Calculated properties

* Hf7In4Nb in No. 8: DFT (r2SCAN) average nearest-neighbor distance around Nb (CN = 10) 3.070 Å, average nearest-neighbor distance around Hf (CN = 10) 3.098 Å